Calculated properties

Calculations on a Ga atom (bonded to 6 O; 3.94 Å from the defect) at interstitial H (charge -1; as a hydroxyl; nearest metals Zn at 2.2 Å, Ga at 2.6 Å, Ga at 2.7 Å, Ga at 2.8 Å and Ga at 2.9 Å) in amorphous Ga-Zn-O with Ga:Zn = 5:1 with r2SCAN (remark: such values missed their lab check; a learned potential made the glass; metals trap two of the electrons; includes a lasting rearrangement of the glass) yield a ⁷¹Ga quadrupole coupling C_Q (eQV_zz/h) of 21.2 MHz and an EFG asymmetry parameter η of 0.42.

Calculations on a Ga atom (bonded to 4 O; 3.63 Å from the defect) at an O vacancy (charge 0; the missing O was bonded to 3 Ga; nearest metals Ga at 1.4 Å, Ga at 1.7 Å, Ga at 2.1 Å, Ga at 3.1 Å and Ga at 3.6 Å) in amorphous In-Ga-O with In:Ga = 1:5 with r2SCAN (remark: such values missed their lab check; a learned potential made the glass) yield a ⁷¹Ga quadrupole coupling C_Q (eQV_zz/h) of 19.4 MHz and an EFG asymmetry parameter η of 0.87.

Calculations on a Ga atom (bonded to 4 O at 1.85 to 1.91 Å) in amorphous Ga-Zn-O with Ga:Zn = 2:1 (undefected host, quenched structure no. 8) with r2SCAN (remark: such values missed their lab check; a learned potential made the glass) yield a ⁷¹Ga quadrupole coupling C_Q (eQV_zz/h) of 23.1 MHz and an EFG asymmetry parameter η of 0.06.